Formula, System, Functional, Remark, Result
bond scission in CH2CHC* to give CH2* and CHC* on the CoSi(100) slab terminated by Co and Si and precovered with silicon at 15.4 atoms/nm², A = 1.17 nm², harmonic transition-state theory on optB88-vdW//rev-vdW-DF2, "the same calculation in rev-vdW-DF2 missed its lab check on clean surfaces' barriers; the surface itself rearranges; the barrier may be too high, as the path starts above the reactants' lowest state", "log10 of the backward rate constant in s⁻¹ (300 °C, per site at unit coverages) -10.2"
polar orthorhombic (Pca21) ZrO2 with Dy on 12.5% of the cation sites and compensating vacancies on 3.12% of the O sites, "stress-free, one quasi-random Zr28Dy4O62 cell, single domain, axis 1 the long one and 3 along the polarization as counted from fluorite", PBEsol, not checked against measurements; a more distorted form of the stress-free polar phase is lower, elastic constant C11 329 GPa; elastic constant C22 350 GPa; elastic constant C33 361 GPa; elastic constant C23 130 GPa; elastic constant C13 118 GPa; elastic constant C12 140 GPa
the gas-phase dissociative electron attachment e⁻ + InMe2(StBu) → InMe(StBu) + CH3⁻, -, ωB97M-V//ωB97X-D3(BJ), not checked against measurements, thermochemical threshold energy at 0 K 2.65 eV
amorphous TiO2 with 4.1 OH/nm², "HfCl4 adsorbed on a full inhibitor layer of acetylacetone (enol) (bound by Hacac + OH* → C5H7O2* + H2O; 2.0 per nm²), less one molecule per cell,, surface cell area 1.46 nm², p = 10 Pa", transition-state theory on ωB97M-V//r²SCAN+rVV10, not checked against measurements; a better pose may have been missed; one patch of a glass that a learned potential made; with estimated vibrations, "log10 of the equilibrium fractional coverage by the intact molecule, ignoring reactions (250 °C) 0.0"
amorphous In-Zn mixed oxide with a molar In-to-Zn ratio of 2:1, "Zn atom (bonded to 4 O; 3.39 Å from the defect) at an O vacancy holding two H (charge +2; as one H on metal and a hydroxyl; the missing O was bonded to 2 In and 2 Zn; nearest metals In at 2.0 Å, Zn at 2.1 Å, In at 2.7 Å, Zn at 3.3 Å and Zn at 3.4 Å)", r2SCAN, "not checked against measurements; a learned potential made the glass; without the cell's charged background, about 0.2 eV higher per unit of positive charge; with the core hole its sign may differ", initial-state Zn 1s binding-energy shift (relative to its element's mean in the defect-free film) -0.18 eV; initial-state Zn 1s binding-energy shift (relative to the same atom without the defect) -0.10 eV
rocksalt-structured GaN with substitutional Ti (12.5% of cation sites) and charge-compensating cation vacancies (4.17% of cation sites), "σ = 0, single SQS configuration, Ga40Ti6N48", r²SCAN+rVV10, this method missed its lab check, energy relative to the wurtzite phase 626.8 meV per formula unit
amorphous In-Zn mixed oxide with a molar In-to-Zn ratio of 1:5, "O atom (bonded to 4 Zn; 2.97 Å from the defect) at an O vacancy holding one H (charge +1; as H on metal; the missing O was bonded to 4 Zn; nearest metals Zn at 1.8 Å, Zn at 1.8 Å, Zn at 2.4 Å, Zn at 2.9 Å and Zn at 3.1 Å)", r2SCAN, "not checked against measurements; a learned potential made the glass; without the cell's charged background, about 0.2 eV higher per unit of positive charge; with the core hole its sign may differ", initial-state O 1s binding-energy shift (relative to its element's mean in the defect-free film) 0.14 eV; initial-state O 1s binding-energy shift (relative to the same atom without the defect) 0.12 eV
amorphous In-Ga-Zn-O (In:Ga:Zn = 10:1:1), "In atom (bonded to 6 O; 3.47 Å from the defect) at an O vacancy holding one H (charge -1; as H on metal; the missing O was bonded to 3 In and 1 Zn; nearest metals In at 1.7 Å, In at 2.0 Å, In at 2.3 Å, In at 3.5 Å and In at 3.9 Å)", r2SCAN, "not checked against measurements; a learned potential made the glass; it may ionize in a larger cell; metals trap two of the electrons, and in HSE06 such forms are almost never as stable as charge +1; without the cell's charged background, about 0.2 eV higher per unit of positive charge; with the core hole its sign may differ", initial-state In 1s binding-energy shift (relative to its element's mean in the defect-free film) -0.05 eV; initial-state In 1s binding-energy shift (relative to the same atom without the defect) -0.04 eV
gas-phase reaction MoOBr3 + SiH4 → Mo(O)HBr2 + SiH3Br, -, ωB97M(2)//PBE0-D3(BJ), not checked against measurements, reaction enthalpy at 298 K 24.9 kJ/mol
W-for-Si substitution at the CSL interface of tetragonal WSi2(110) and TiN(111) (Ti-terminated), "1 antisite/0.71 nm², 4:9 surface-cell match, twist angle 0.2°, strain in TiN of 1.2% and 0.4%", RPBE, "the same calculation in r2SCAN missed its lab check; an idealized interface, with no sites tried inside the TiN; the conductor would break within itself first", Rice-Wang change in the work of separation per antisite atom (negative if embrittling) (antisite atom on the TiN fracture surface) 2.44 eV
corundum (alumina), interstitial Cr, DD-RSH-CAM, a lower state may be missing; the guest may have taken a host atom's site; less sure for a partly filled d or f shell; the host's gap may be too wide; this method missed its lab check, transition level above valence band (+3/+2) 5.54 eV; transition level below conduction band (+3/+2) 4.44 eV
δ-Ni5Ga3, "(001)-oriented top face, current direction [110], single-crystalline, specularity p = 0, a axis shorter than b", r²SCAN + a Boltzmann size-effect model, not checked against measurements; its bulk resistivity comes from a calculation that missed its lab check, square-wire resistivity at 295 K (5 nm wide) 39.0 μΩ cm; square-wire resistivity at 295 K (10 nm wide) 26.4 μΩ cm; square-wire resistivity at 295 K (20 nm wide) 20.1 μΩ cm
amorphous SiO2 with 4.1 OH per nm², "reaction OH* + PhCOOH → C7H5O2* + H2O (PhCOOH = benzoic acid), 1.45 nm² cell", rev-vdW-DF2//r²SCAN+rVV10, not checked against measurements; one patch of a glass that a learned potential made; the slab has a lower form, reaction energy (from the separated reactants to the adsorbed products) -0.76 eV; reaction energy (from the separated reactants to the separated products) -0.12 eV; desorption energy of the gaseous product 0.64 eV
gaseous TiCl(OH)2, name: chlorodihydroxotitanium, ωB97M-V//ωB97X-D3(BJ), a ground state's spin is unsure, Ti 3d share of the extra electron's orbital in the relaxed anion 85 %; Cl 3p share of the extra electron's orbital in the relaxed anion 5 %; share of the extra electron's orbital in the relaxed anion that lies outside the free atoms' occupied shells 7 %; root-mean-square radius of the extra electron's orbital in the relaxed anion 1.2 Å
α-In2Se3-type In2S3 monolayer, "at -2% biaxial strain, uniform polarization reversal at fixed lattice, starting with the fourfold metal below and sixfold above, s is the path length over all atoms", r²SCAN+rVV10, not checked against measurements, energy relative to the start at s = 5.31 Å 0 meV per 5-atom cell
perovskite CaTiO3, "(001) film at -1% biaxial strain, space group Pm, pseudocubic axes a ≤ b, single domain at 0 K and fixed strain", PBEsol, "the same calculation in r2SCAN+rVV10 missed its lab check; functionals disagree over twofold along one direction; functionals disagree on whether it's polar; the cell is polar, so this may be a frozen ferroelectric's response; r2SCAN+rVV10 overestimates undoped CaTiO3's permittivity", lowest principal static permittivity 131; middle principal static permittivity 137; highest principal static permittivity 139